First-principles data

Task: estimate the r2SCAN+rVV10 result for NiIr5 in P-6m2, #187 (remark: the magnetic order is undecided).
Answer: net magnetization 0.00 μB/atom

Q: What does r2SCAN give for Li2AgF3 in P-3m1, #164?
A: The net magnetization is 0.00 μB/atom.

Task: estimate the r2SCAN result for MgTlBiH in P4/nmm, #129.
Answer: net magnetization 0.00 μB/atom

Q: What does r2SCAN give for ThIrGa in P-62m, #189?
A: The net magnetization is 0.00 μB/atom.

Q: What does r2SCAN give for VOsSb in F-43m?
A: The net magnetization is 0.00 μB/atom.

Q: What does r2SCAN+rVV10 give for Zr3Ge in I-42m?
A: The net magnetization is 0.00 μB/atom.

Q: What does r2SCAN give for KBa3Bi4O12 in R-3m, #166?
A: The net magnetization is 0.00 μB/atom.

Task: estimate the r2SCAN+rVV10 result for CdInGaTe4 in I-4, #82.
Answer: net magnetization 0.00 μB/atom

Q: What does PBE give for Mo4Rh3B4 in Fmmm, #69?
A: The net magnetization is 0.00 μB/atom.

Task: estimate the r2SCAN result for Pt2ZrIn in Fm-3m, #225.
Answer: net magnetization 0.00 μB/atom

Q: What does HSE06+D3 give for AgGaBr4 in P-42c?
A: The net magnetization is 0.00 μB/atom.

Task: estimate the PBE result for NbFeCo2 in P4/mmm, #123.
Answer: net magnetization 0.43 μB/atom

Task: estimate the r2SCAN+rVV10 result for Be2B3P7O24 in C222, #21.
Answer: net magnetization 0.00 μB/atom

Q: What does r2SCAN+rVV10 give for CdSb2O4 in C2/m, #12?
A: The net magnetization is 0.00 μB/atom.

Q: What does PBEsol give for KCa2Cu2 in P-6m2?
A: The net magnetization is 0.00 μB/atom.

Task: estimate the r2SCAN result for Na2CdSnS4 in I-42m, #121.
Answer: net magnetization 0.00 μB/atom

Task: estimate the r2SCAN result for YbPd2Ge2 in I4/mmm, #139.
Answer: net magnetization 0.00 μB/atom

Q: What does rev-vdW-DF2 give for OsO2 (osmium(IV) oxide) in P4_2/mnm, #136?
A: The net magnetization is 0.00 μB/atom.

Task: estimate the r2SCAN+rVV10 result for BiC2O3 in C2/m.
Answer: net magnetization 0.00 μB/atom

Q: What does r2SCAN give for NaLiTeO4 in P2/m, #10?
A: The net magnetization is 0.00 μB/atom.

Task: estimate the r2SCAN+rVV10 result for GeAs4S4 in I4_1/a, #88.
Answer: net magnetization 0.00 μB/atom

Task: estimate the HSE06 result for Rb4CdSbCl3 in Pmn21.
Answer: net magnetization 0.00 μB/atom

Q: What does r2SCAN give for Na2Sr3 in P63/mmc?
A: The net magnetization is 0.00 μB/atom.

Q: What does optB86b-vdW give for PbHgO2 in R-3m, #166?
A: The net magnetization is 0.00 μB/atom.